Calculated properties

| compound | space group | system | experiment | method | remark | E_vac − E_F [eV] |
|---|---|---|---|---|---|---|
| hafnium monosilicide | Pnma | (110) surface, outer planes as cut: Si/Si/Hf/Hf at depths of 0.0/0.3/0.7/1.2 Å, axes: 6.9 × 3.8 × 5.2 Å | - | optB88-vdW//rev-vdW-DF2 | not checked against measurements | 4.99 |
| rhodium monosilicide | Pnma | (011) surface, outer planes as cut: Si2/Rh2/Rh2/Si2 at depths of 0.0/0.7/1.0/1.7 Å, axes: 5.6 × 3.1 × 6.4 Å | - | r2SCAN+rVV10//rev-vdW-DF2 | not checked against measurements | 4.79 |
| platinum monosilicide | Pnma | (101) surface, outer planes as cut: Pt/Pt/Si/Si at depths of 0.0/0.1/0.2/0.9 Å, axes: 5.7 × 3.6 × 6.0 Å | PtSi (Pnma): work function = 4.97 eV | optB88-vdW//rev-vdW-DF2 | not checked against measurements | 5.23 |
| titanium mononitride | Fm-3m | (332) surface, N-terminated (111) vicinal, no reconstruction, 2nd-lowest-energy step termination at mid-range μ in PBEsol, lowest CN = 2 (N), N step excess of +0.33 atoms per period over bulk and terrace contributions | TiN (Fm-3m): work function = 4.7 eV | DFT (PBEsol) | not checked against measurements | 7.14 |
| ruthenium metal | P63/mmc | (0001) surface, slab t = 17.0 Å, (1×1) relaxed, layer spacing at cut d = 2.13 Å | Ru (hcp, P63/mmc): work function = 5.4 eV (single crystal, (0001) face) | r2SCAN meta-GGA | - | 5.01 |
| trimolybdenum silicide | Pm-3n | (210) surface, outer planes as cut: Si/Mo/Mo4Si/Mo at depths of 0.0/0.5/1.1/1.6 Å | - | rev-vdW-DF2 | not checked against measurements | 4.68 |
| Rh2Si | Pnma | (110) surface, outer planes as cut: Rh/Rh/Rh/Si at depths of 0.0/0.2/0.6/0.8 Å, axes: 5.5 × 3.9 × 7.4 Å | - | rev-vdW-DF2 | not checked against measurements | 4.87 |
| titanium disilicide | Fddd | (010) surface, outer planes as cut: Ti/Si/Si/Ti at depths of 0.0/0.7/1.4/2.1 Å, axes: 4.8 × 8.3 × 8.5 Å | TiSi2 (Fddd): work function = 3.95 eV | rev-vdW-DF2 | not checked against measurements | 3.49 |